Computed values

DFT-HSE06 run on MgCdZn2 [Cmmm] finished: density of states within about 0.2 eV of the Fermi energy = 0.356 states/eV per atom
rVV10 run on monoclinic TiSnSe4 [C2/m], (100)-plane biaxial strain: +1.2% finished: density of states within about 0.2 eV of the Fermi energy = 0.406 states/eV per atom, strain energy Es = 1.745 meV/atom, average in-plane stress (tensile positive) = 0.944 GPa
MS-PBEl run on orthorhombic Mo3In [Cmmm] finished: density of states within about 0.2 eV of the Fermi energy = 0.624 states/eV per atom, average vF = 4.969 10⁵ m/s
WC+SOC run on orthorhombic NbRuIrCu [Pmmm] finished: density of states within about 0.2 eV of the Fermi energy = 0.900 states/eV per atom, average vF = 2.710 10⁵ m/s